| formula | system | functional | remark | local density of states at the Fermi energy in cation plane 7 [per eV per cation] | local density of states at the Fermi energy in cation plane 8 [per eV per cation] |
|---|---|---|---|---|---|
| orthorhombic (Pca2_1) Hf0.5Zr0.5O2(001) ferroelectric capacitor with Ti-terminated TiN(111) electrodes at zero bias | 8 cation planes thick, ordered alloy, rock-salt TiN strained to fit the film, abrupt single-domain model, polarization counted from cubic fluorite, polarized from bottom to top, with one added H atom between cation planes 5 and 6 from the bottom, one per 79 Å², neutral cell, planes counted from the interface that the polarization points away from | r2SCAN+rVV10 | not checked against measurements; the film became distorted at an interface | 0.040 | 0.28 |